DFT results

We ran DFT-PBE on Zn<sub>Ga</sub> in Ca1 Ga1 N1 (P4/nmm, #129) (25% Zn doping) and found that its density of states within about 0.4 eV of the Fermi level is 0.165 states/eV per atom.

We ran DFT-r2SCAN on C2 Hf1 N3 Nb2 Ti2 (Imm2, #44) and found that its density is 8.155 g/cm³, its mean distance to the nearest neighbour is 2.182 Å, its lattice constant a is 3.111 Å, its lattice constant b is 4.420 Å, its lattice constant c is 15.58 Å and its mean distance from Ti to its 6 nearest neighbours is 2.190 Å.

We ran PBE+D3(BJ) on Br5 I3 Mg4 (Cm, #8) and found that its hole mass (harmonic mean over directions) is 0.690 m_e, its shear modulus (Hill average) is 10.19 GPa, its Young's modulus (Hill average) is 25.80 GPa, its highest zone-centre vibration of the computed cell is 288.5 cm⁻¹, its energy of mixing from MgBr2 and MgI2 in the P-3m1 structure is 12.09 meV/atom and its Poisson's ratio (Hill average) is 0.266.

When a (110) film of Cu (about 10 Å thick, with Fe for the outermost Cu) is calculated with DFT (LDA) (remark: doubtful), the density of states within about 0.2 eV of the Fermi level is 0.680 states/eV per atom.